DFT results

1. Ta4IrRhNi16 (P-1): HSE calculated energy gap 0.00 eV
2. ZrPdAg (P6$_{3}$/mmc), neutral Zr$_{\mathrm{Pd}}$, 36-atom simulation cell, with respect to the elemental phases: r2SCAN+SOC (remark: doubtful: it includes the strain energy of another functional's geometry) ΔE$_{f}$ 2.67 eV
3. Y$_{5}$ScRh$_{3}$Pd$_{3}$ (Imm2): GGA-PBEsol isotropic aggregate V$_{P}$ 4.526 km s⁻¹, polycrystalline shear wave velocity 2.160 km s⁻¹, Debye characteristic temperature from elastic data 268.7 K
4. La4Ga2Al (R-3m), (10-11) surface, 13.3 Å film: r2SCAN+D3(BJ) work function φ 2.65 eV
5. ScPt$_{2}$In, (110)-oriented slab, around 9 angstroms thick, outermost indium swapped out for magnesium: MS0 (remark: doubtful) average DOS within approximately ±0.2 eV of the Fermi level 0.521 states/eV per atom
6. Pd$_{3}$NiSe$_{4}$ (P4$_{2}$/m), Bi$_{\mathrm{Pd}}$ (site 1 of 2), substituted fraction x = 1/12: r²SCAN average DOS within approximately ±0.4 eV of the Fermi level 0.252 states/eV per atom
7. Cu3Sn2Bi (P63/mmc): r²SCAN E$_{f}$ 0.07 eV/atom
8. Li$_{2}$MgGeTe$_{4}$ (I$\bar{4}$), neutral V$_{\mathrm{Li}}$ (site 2 of 2), supercell size: 32 atoms: HSE calculated max. energy gap near E$_{F}$ 1.605 eV, calculated gap between the highest occupied and lowest unoccupied levels 0.000 eV
9. (1 0 0) YPd$_{7}$Si$_{2}$ surface (I4/mmm), slab thickness = 4.0 Å: HSE12 work function φ 4.19 eV
10. (1 0 0) RuWO$_{5}$ surface (Pmma), slab thickness = 7.7 Å: mBEEF average DOS within approximately ±0.2 eV of the Fermi level 0.375 states/eV per atom
11. Ga$_{4}$N$_{2}$PAs (Amm2): MS0 calculated gap between the highest occupied and lowest unoccupied levels 0.000 eV
12. Ta5Nb2C7 (R-3m): MACE-MPA-0 (machine-learned potential) single-crystal elastic constant C44 233.8 GPa, polycrystalline Poisson's ratio ν (Hill average) 0.266
13. KCu$_{3}$Se$_{2}$ (C2/m), neutral V$_{\mathrm{Se}}$ (4-fold site), 36-atom simulation cell, with respect to the elemental phases: HSE (remark: doubtful: it includes the strain energy of another functional's geometry) ΔE$_{f}$ 2.38 eV
14. CaMgBi (I4/mmm), (100) surface, 9.0 Å film: DFT-LDA (remark: doubtful: it includes the strain energy of another functional's geometry) γ$_{surf}$ 0.92 J m-2
15. NiAu (P4/nmm): HSE net magnetic moment μ 0.38 μ_B/atom
16. CrAlSe$_{3}$ (Cmc2$_{1}$), two-dimensional (2D) nanosheet, 2-layer-thick film: MVS net magnetic moment μ 0.60 μ_B/atom
17. Co$_{7}$Ni$_{2}$Cu (P3m1), Ru$_{\mathrm{Co}}$ (site 4 of 7), with 4.76% ruthenium: r2SCAN+rVV10 average DOS within approximately ±0.4 eV of the Fermi level 0.764 states/eV per atom, spin polarisation of the electronic states near the Fermi level -56.62 %, total spin magnetic moment of the cell 41.12 μB, largest local magnetic moment (spin contribution) 1.929 μB
18. La2Rh2Ga (Cmce): GGA-PBEsol (remark: without LO-TO splitting) maximum zone-center phonon frequency (no LO-TO splitting) 243 1/cm
19. WRu2Zn (Fm-3m), neutral W vacancy, 32-atom cell: r2SCAN+D3(BJ) average DOS within approximately ±0.4 eV of the Fermi level 0.480 states/eV per atom
20. Ca4La (R-3m), (11-20) surface, 3.8 Å film: r²SCAN average DOS within approximately ±0.2 eV of the Fermi level 1.716 states/eV per atom
21. SrCa$_{2}$Te$_{3}$ (Immm): r2SCAN+D3(BJ)-ATM calculated energy gap 1.98 eV
22. WTiO4, (110) film, about 7 Å thick ({100} on the underlying tetragonal axes), with Se for the outermost O: PBEsol+DMFT largest lasting magnetic moment of any d shell in the paramagnetic regime 0.105 μB, maximum equal-time d-shell moment 1.349 μB
23. (1 0 0) CdZn$_{4}$O$_{5}$ surface (I$\bar{4}$), slab thickness = 3.7 Å: HSE calculated energy gap 2.64 eV
24. MgSbAs (Cmc2$_{1}$): HSE average DOS within approximately ±0.4 eV of the Fermi level 0.100 states/eV per atom
25. SrCaMgAsSb (Cmc21), (100) surface, 4.5 Å film: HSE γ$_{surf}$ 0.71 J m-2
26. Be$_{3}$ZnCd$_{2}$Se$_{3}$Te$_{3}$ (P31m): sX-LDA calculated energy gap 2.09 eV
27. Sc$_{2}$Bi$_{2}$Sb$_{2}$Te$_{9}$, neutral V$_{\mathrm{Te}}$ (site 3 of 9) in a sheet, supercell size: 30 atoms: r²SCAN (remark: doubtful) electron affinity (EA) 4.64 eV
28. (0 0 1) RbAgS$_{3}$ surface (C2/c), slab thickness = 10.5 Å: HSE calculated direct band gap 2.613 eV
29. Nb4W5 (I4/mmm), (100) surface, 4.8 Å film: HSE work function φ 3.77 eV
30. Mg4NiAu2 (R-3m): DFT-LDA average DOS within approximately ±0.2 eV of the Fermi level 0.369 states/eV per atom
31. (1 0 0) Ta$_{4}$Pt surface (I4/m), slab thickness = 10.6 Å: DFT-LDA (remark: doubtful: it includes the strain energy of another functional's geometry) γ$_{surf}$ 2.79 J m-2
32. (1 0 0) BaSrCdPBi surface (Cmc2$_{1}$), slab thickness = 6.9 Å: r²SCAN ionisation energy 3.54 eV